DFT results

At the SCAN+rVV10 level, SrPb2SnO (space group P4/mmm) shows a formation energy of -0.92 eV per atom.
At the DD-PBE0 level, YSrBaAsO6 (space group F-43m) shows a theoretical smallest direct gap of 6.389 eV.
At the r2SCAN+SOC level, AlZn2Pt (space group P63/mmc) shows a density of states within about 0.2 eV of the Fermi level of 0.211 states/eV per atom.
At the RS-DDH+SOC level, BiInSb2S6 (space group Cm) (at 4 GPa) shows a theoretical smallest direct gap of 0.907 eV.
According to HSE12, NiIr (space group Pm-3m) (remark: doubtful: a missing or small moment may come from starting with too little spin, or none) has a density of states within about 0.2 eV of the Fermi level of 0.664 states/eV per atom, a mean Fermi velocity of 6.419 10⁵ m/s, a shear modulus (Hill average) of 91.78 GPa, a Young's modulus (Hill average) of 251.5 GPa, an elastic constant C11 of 340.6 GPa and an elastic constant C12 of 313.9 GPa.
At the SG4 level, In5AlAs2Sb4 (space group P3m1) shows a formation energy of -0.04 eV per atom.
According to hybrid DFT (HSE06), rocksalt MgSe (space group Fm-3m) (-2% biaxial strain in the (001) plane) has a theoretical band gap of 2.55 eV. Experiment gives unstrained MgSe (zinc blende, F-43m) a band gap of 4.05 eV (300 K).
At the PET-MAD-S 1.6 (machine-learned potential) level, InZr4MgC2 (space group P-6m2) shows a formation energy of -0.71 eV per atom.